- RhCoW2 [P4/mmm]: r2SCAN meta-GGA electric field gradient Vzz at W 8.20 ×10²¹ V/m², quadrupole asymmetry parameter for tungsten 0.00, electric field gradient Vzz at Co -3.52 ×10²¹ V/m², quadrupole asymmetry parameter for cobalt 0.00, magnitude of the Co quadrupole coupling constant 35.7 MHz, highest Co NQR frequency 7.66 MHz
- Ba6Si2HBr3 [C2/m]: r2SCAN + SOC r2SCAN band gap with spin-orbit coupling 0.20 eV
- MgCaO2 [Pmmn]: HSE06 hybrid DFT calculated E_gap 5.95 eV
- HfZrCu2Si4 [P4mm]: r2SCAN meta-GGA ρλ product along the least favorable axis 22.3 ×10⁻¹⁶ Ω m²